Calculated properties

rhombohedral CaPb3Te4 [R-3m] / r2SCAN / E_f -0.85 eV/atom
tetragonal NbMo2Si6 [I4/mmm] / r2SCAN / E_f -0.45 eV/atom
orthorhombic Y4MgS2 [Cmcm] / r2SCAN+rVV10 / E_f -1.33 eV/atom
CaPdCu [Imma] / r2SCAN+rVV10 / E_f -0.47 eV/atom
cubic perovskite BaNbO3 [Pm-3m] / r2SCAN+rVV10 / E_f -3.19 eV/atom
tetragonal ScIrAl5 [P4/mmm] / r2SCAN / E_f -0.69 eV/atom
tetragonal Cs3IO5 [P4/nmm] / r2SCAN / E_f -1.23 eV/atom
tetragonal Li2PtSn2 [I41/amd] / r2SCAN+rVV10 / E_f -0.57 eV/atom
SrCaCd4 [Imm2] / r2SCAN / E_f -0.37 eV/atom
Gd7BiNb8O32 [C2] / r2SCAN / E_f -3.27 eV/atom
chalcopyrite AgAlTe2 / r2SCAN / E_f -0.44 eV/atom
rhombohedral Sr5Al9 [R-3m] / r2SCAN / E_f -0.29 eV/atom